First-principles data

With strained cells' stresses (r2SCAN), we obtain for V2NbCu7Li2Te12 in Cmm2, #35 (temperature: 600, bands: hse06, carriers: holes, doping: 19) a longitudinal modulus, as AMSET was given it of 33 GPa.

Calculations on InAuZn2Te4 in Pmn21, #31 with strained cells' stresses (r2SCAN) yield a longitudinal modulus, as AMSET was given it of 76 GPa.

With strained cells' stresses (r2SCAN+rVV10), we obtain for In4S3 in Cmc21, #36 (temperature: 600, bands: hse06, carriers: holes, doping: 19) a longitudinal modulus, as AMSET was given it of 59 GPa.

Calculations on Sn2TeS in Pmn21, #31 (temperature: 900, bands: hse06, carriers: holes, doping: 19) with strained cells' stresses (r2SCAN+rVV10) yield a longitudinal modulus, as AMSET was given it of 54 GPa.

Calculations on Cu2BaO2 in I41/amd, #141 (temperature: 900, bands: hse06, carriers: electrons, doping: 19) with strained cells' stresses (r2SCAN+U) yield a longitudinal modulus, as AMSET was given it of 107 GPa.

Calculations on perovskite lanthanum tungsten nitride (temperature: 600, bands: hse06, carriers: holes, doping: 19) with strained cells' stresses (r2SCAN) yield a longitudinal modulus, as AMSET was given it of 258 GPa.

Calculations on ZnCdSb2 in Pca21, #29 with strained cells' stresses (r2SCAN) yield a longitudinal modulus, as AMSET was given it of 87 GPa.

With strained cells' stresses (r2SCAN), we obtain for CdSbP in P41212 (temperature: 600, bands: hse06, carriers: electrons, doping: 19) a longitudinal modulus, as AMSET was given it of 75 GPa.